DFT results

Formula & Case & Functional & Remark & out-of-plane IR intensity per cell [km/mol] \\
\hline
α-quartz SiO2(10-10) with 7.6 vicinal silanols per nm² & band of the Si-O stretch of O bonded to Hf and Si (mixed with the bend of OH bonded to Hf and Si; one mode per cell) at the reacting site after the step O-H* + HfCl4 → O-HfCl3* + HCl, 1.3 nm² cell & r²SCAN+rVV10 & not checked against measurements; the product may have lower forms & 74 \\
H-terminated Si(111) (apart from the reaction site) & band of the bend of SiH bonded to three Si (2 modes per cell) at the reacting site after the step Si2H6(g) → Si2H5* + H* (at two neighbouring top atoms (bare Si and bare Si)), 1.2 nm² surface cell & PBEsol & not checked against measurements; the product may have lower forms & 0.2 \\